DFT results

crystal; symmetry; theory; result
CoZn2; Cmcm, #63; DFT (r2SCAN); "average net Bader charge per Co atom -0.17 e; average net Bader charge per Zn atom 0.08 e"
BaCuO2; Cmcm; DFT (r2SCAN); "average net Bader charge per Ba atom 1.57 e; average net Bader charge per Cu atom 0.92 e; average net Bader charge per O atom -1.25 e"
CaMnNb2N4; Cmcm, #63; DFT (r2SCAN); "average net Bader charge per Ca atom 1.48 e; average net Bader charge per Mn atom 1.10 e; average net Bader charge per Nb atom 2.05 e; average net Bader charge per N atom -1.67 e"
La3AgIn2; P-3m1; DFT (r2SCAN); "average net Bader charge per La atom 1.24 e; average net Bader charge per Ag atom -1.09 e; average net Bader charge per In atom -1.31 e"
V8N; P42/mnm, #136; DFT (r2SCAN); "average net Bader charge per V atom 0.22 e; average net Bader charge per N atom -1.79 e"
Y4Sb2PTe; P2/m, #10; r2SCAN+rVV10; "average net Bader charge per Y atom 1.75 e; average net Bader charge per Sb atom -1.77 e; average net Bader charge per P atom -1.98 e; average net Bader charge per Te atom -1.46 e"
OsBr2Cl8; C2/m, #12; r2SCAN+rVV10; "average net Bader charge per Os atom 1.71 e; average net Bader charge per Br atom 0.31 e; average net Bader charge per Cl atom -0.29 e"
Fe7O4(PO4)4; P-1, #2; r2SCAN+U; "average net Bader charge per Fe atom 1.93 e; average net Bader charge per P atom 3.91 e; average net Bader charge per O atom -1.46 e"
Sc2Co5SnSi2; P4/mbm, #127; DFT (r2SCAN); "average net Bader charge per Sc atom 1.60 e; average net Bader charge per Co atom -0.69 e; average net Bader charge per Sn atom 0.12 e; average net Bader charge per Si atom 0.06 e"
BaAg6Bi2; P4/mmm; r2SCAN+rVV10; "average net Bader charge per Ba atom 1.31 e; average net Bader charge per Ag atom -0.05 e; average net Bader charge per Bi atom -0.49 e"
MgZr5Ru6; Immm, #71; DFT (r2SCAN); "average net Bader charge per Mg atom 1.58 e; average net Bader charge per Zr atom 1.55 e; average net Bader charge per Ru atom -1.55 e"
ScOs3B4; Cmcm, #63; DFT (r2SCAN); "average net Bader charge per Sc atom 1.66 e; average net Bader charge per Os atom -0.32 e; average net Bader charge per B atom -0.18 e"